First-principles data

We ran r2SCAN+rVV10 on rescaled r2SCAN geometries on the bound S–vacancy pair, with the vacancy on the Si site, in titanium disilicide (Cmcm) (minimum-energy site among the crystallographically distinct Si positions) (remark: not checked against measurements; includes the vacancy's move to another kind of site) and found that its log10 of the vacancy concentration per host atom required to trap 50% of the S at 100 °C is -65.9, its log10 of the vacancy concentration per host atom required to trap 50% of the S at 400 °C is -36.7 and its log10 of the vacancy concentration per host atom required to trap 50% of the S at 800 °C is -23.2.